hexagonal Mo₃CsS₃ (P6₃/m, #176) was studied in SCAN+rVV10 (remark: doubtful: it includes the strain energy of another functional's geometry), where its heat of formation equals -0.97 eV/atom.

Vanadium substituting for W in hexagonal RuWB₄ (P6̄m2, #187) (1 in every 4 substituted) was studied in PBEsol, where its energy of substitution equals 0.03 eV.

An Oᵢ× center in orthorhombic Pd₃Cr (Fmmm, #69) (supercell size: 32 atoms, chemical potential limit: Pd-rich) was studied in r2SCAN, where its formation energy equals -0.29 eV.

Hf2InC (R3m) was studied in PBEsol, where its heat of formation equals -0.75 eV/atom.